Calculated properties

Compound, Functional, Remark, Result
"Zr/θ-TaN(0001) (single adatom, clean Ta-terminated surface)", r2SCAN+rVV10, this method missed its lab check on barriers; the program warned about an electronic state; the slab's magnetism may be an artefact, "ΔE_hop, easy direction 0.224 eV"
a single B adatom on Hf(0001), PBEsol, the same calculation in r2SCAN+rVV10 missed its lab check on barriers, "ΔE_hop, easy direction 0.520 eV"
Na_1 on clean MgO(100), HSE06//r2SCAN+rVV10, the same calculation in r2SCAN+rVV10 missed its lab check on barriers, "ΔE_hop, easy direction 0.121 eV"
a single Ru adatom on two layers of pseudomorphic Cu on W(110), r2SCAN+rVV10, "not checked against measurements; the search for paths was incomplete; a lower route may have been missed; a lower site may have been missed; the adatom is metastable, as it's lower once it enters or rearranges the surface; it may sink or react before it hops; a saddle lies slightly off the traced path; the adatom is partly embedded, or the surface buckles under it; probably depends on the cell's size; functionals disagree on its spin; the added element's arrangement is assumed", "ΔE_hop, easy direction 0.370 eV"
adsorbed Ru monomer on a pseudomorphic Cu double layer on Pt(111), r2SCAN+rVV10, "not checked against measurements; the search for paths was incomplete; the adatom is metastable, as it's lower once it enters or rearranges the surface; it may sink or react before it hops; a saddle lies slightly off the traced path; the adatom is partly embedded, or the surface buckles under it; functionals disagree on its spin; the slab's magnetism may be an artefact; the added element's arrangement is assumed", "ΔE_hop, easy direction 0.222 eV; second-lowest directional hopping barrier for surface diffusion 0.222 eV; Ea (exchange mechanism, adatom with surface atom) 0.070 eV"
W/Ti(0001) (single adatom), RPBE, the same calculation in r2SCAN+rVV10 missed its lab check on barriers; functionals disagree on its spin, "ΔE_hop, easy direction 0.155 eV; Ea (exchange mechanism, adatom with surface atom) 1.006 eV"
"a single Na adatom on 4H-SiC(0001), with one H on each top Si atom", HSE06//r2SCAN+rVV10, the same calculation in r2SCAN+rVV10 missed its lab check on barriers; the program warned about an electronic state; may depend on the cell and k-mesh, "ΔE_hop, easy direction 0.016 eV"
a single Co adatom on Cu(100) with Ru in a quarter of its top layer, r2SCAN+rVV10, not checked against measurements; the program warned about an electronic state; the slab's magnetism may be an artefact; the added element's arrangement is assumed, "ΔE_hop, easy direction 0.715 eV"
Zr/Ta(100) (single adatom), PBEsol, the same calculation in r2SCAN+rVV10 missed its lab check on barriers; functionals disagree on its spin, "ΔE_hop, easy direction 0.410 eV"
a single Al adatom on Co(0001) under 1.5% of biaxial compression, r2SCAN+rVV10, not checked against measurements, "ΔE_hop, easy direction 0.149 eV"
isolated Nb adatom on O-terminated TiN(111) (a full O monolayer in place of the next N layer), r2SCAN+rVV10, this method missed its lab check on barriers; an idealized termination, "ΔE_hop, easy direction 1.371 eV"
Pb/Ag(111) (single adatom), PBEsol, the same calculation in r2SCAN+rVV10 missed its lab check on barriers, "ΔE_hop, easy direction 0.059 eV"
"Fe/β-Si3N4(0001) (single adatom, clean surface)", PBEsol, "the same calculation in r2SCAN+rVV10 missed its lab check on barriers; the surface is metastable, as it has a lower form", "ΔE_hop, easy direction 1.699 eV"
single Bi adatom on a MoTe2 monolayer, rev-vdW-DF2, the same calculation in r2SCAN+rVV10 missed its lab check on barriers; a closer site of lower spin may have been missed, "ΔE_hop, easy direction 0.068 eV"
one Ag adatom on monolayer WSe2 stretched biaxially by 3%, PBEsol, the same calculation in r2SCAN+rVV10 missed its lab check on barriers, "ΔE_hop, easy direction 0.081 eV"
In/Pd(100) (single adatom), RPBE, the same calculation in r2SCAN+rVV10 missed its lab check on barriers; the slab's magnetism may be an artefact, "ΔE_hop, easy direction 0.490 eV; Ea (exchange mechanism, adatom with surface atom) 0.758 eV"